Calculated properties

When Rb$_{2}$Cu$_{2}$Mn$_{2}$TeS$_{3}$ (space group C2) is calculated with DFT (LDA) (remark: not the ground state), the total magnetic moment per atom is 1.00 μB per atom. When the (0001) surface of FeCu2Al4 (space group R-3m) (19.7 Å film) is calculated with PBEsol+SOC, the total magnetic moment per atom is 0.07 μB per atom. When a (110)-oriented surface of CoPtNi$_{2}$Al$_{2}$ (space group P4mm) (6.0 Å slab) is calculated with DFT-PBEsol, the total magnetic moment per atom is 0.24 μB per atom. When a (101)-oriented surface of Co$_{5}$Si (space group P4/mmm) (9.9 Å slab) is calculated with mBEEF, the total magnetic moment per atom is 1.23 μB per atom. When MgTm (space group Pm$\bar{3}$m) is calculated with HISS, the total magnetic moment per atom is 0.73 μB per atom. We ran DFT (LDA) on a (001)-oriented surface of MnFe$_{2}$Pt$_{8}$ (space group C2/m) (11.8 Å slab) and found that its total magnetic moment per atom is 1.12 μB per atom. We ran DFT-r2SCAN on a (001)-oriented surface of CrIr$_{4}$ (space group I4/m) (7.5 Å slab) and found that its total magnetic moment per atom is 0.37 μB per atom. We ran DFT-r2SCAN on a (100)-oriented surface of SrCo$_{2}$Ga$_{2}$ (space group P4/nmm) (8.3 Å slab) (remark: doubtful) and found that its total magnetic moment per atom is 0.30 μB per atom. We ran r²SCAN+rVV10 on a nanosheet of MnAsS$_{4}$ (space group C2/m) (2 layers thick) and found that its total magnetic moment per atom is 0.38 μB per atom. When a (10$\bar{1}$0)-oriented surface of CmCl$_{3}$ (space group P6$_{3}$/m) (12.7 Å slab) is calculated with DFT-PBEsol, the total magnetic moment per atom is 1.75 μB per atom. When Y$_{4}$Co$_{2}$Ni$_{6}$SiGe$_{7}$ (space group I$\bar{4}$2m) is calculated with DFT-PBEsol, the total magnetic moment per atom is 0.07 μB per atom. When Ti$_{5}$Co$_{6}$Zn (space group Immm) is calculated with DFT-r2SCAN, the total magnetic moment per atom is 0.33 μB per atom. We ran DFT-PBEsol on the (11-20) surface of RbCrSe2 (space group P-3m1) (7.6 Å film) and found that its total magnetic moment per atom is 0.75 μB per atom. When the (111) surface of L12 Mn3Sb (space group Pm-3m) (4.3 Å film) is calculated with DFT (LDA), the total magnetic moment per atom is 2.37 μB per atom. We ran DFT-r2SCAN on the (110) surface of CoPtCuAl5 (space group P4mm) (6.0 Å film) and found that its total magnetic moment per atom is 0.09 μB per atom. We ran DFT-r2SCAN on a (100)-oriented surface of Mn$_{2}$Zr$_{2}$CGe$_{2}$ (space group I4/mmm) (9.5 Å slab) and found that its total magnetic moment per atom is 0.93 μB per atom.